| formula | space group | theory | result |
|---|---|---|---|
| Fe4IrNiSi2 | P-4m2 | DFT (PBEsol) | DOS within ~0.2 eV of EF 0.798 states/eV per atom; electron spin polarization in an energy window around EF -39.51 %; largest local spin magnetic moment μ_spin 2.608 μ_B; magneto-crystalline anisotropy energy per atom (positive values indicate an easy axis) 0.072 meV/atom; K_MCA (> 0 for an easy axis) 1.019 MJ/m³; M_orb for the most magnetic atomic species 0.039 μ_B |
| orthorhombic FeNiPt₂ | Imm2, No. 44 | DFT (PBEsol) | DOS within ~0.2 eV of EF 0.974 states/eV per atom; Fermi-surface average of vF 2.793 10⁵ m/s; electron spin polarization in an energy window around EF -43.42 %; largest local spin magnetic moment μ_spin 3.025 μ_B |
| tetragonal Sc₂W | I4/mmm, No. 139 | HSE06 hybrid DFT | DOS within ~0.2 eV of EF 1.237 states/eV per atom; Fermi-surface average of vF 3.636 10⁵ m/s |
| tetragonal Hf₃Ti₂W | P4/mmm, No. 123 | HSEsol | DOS within ~0.2 eV of EF 1.267 states/eV per atom |